Calculated properties

Crystal & Case & Functional & Remark & Mean bond distance of the stretching bonds [Å] \\
\hline
hydroxylated α-cristobalite SiO2(101) (single silanols, 4.9 OH/nm²) & band of the antisymmetric Ru-C stretch of CH bonded to two C and Ru (mixed with the skeletal bend at CH bonded to two C and Ru; one mode per cell) at the reacting site after the step O-H* + Ru(EtCp)(dmpd) → O-Ru(EtCp)* + Hdmpd (dmpd = 2,4-dimethylpentadienyl), 1.6 nm² supercell & rev-vdW-DF2 & the product may have lower forms & 2.104 \\
Si(001)-2×1 surface without adsorbates & band of the symmetric Ge-Si stretch of SiH2 bonded to two Ge (one mode per cell) at the reacting site after the step SiH2(g) → SiH2* (at the two atoms of one dimer (bare Ge and bare Ge)), 2.4 nm² supercell & DFT (PBEsol) & the product may have lower forms & 2.353 \\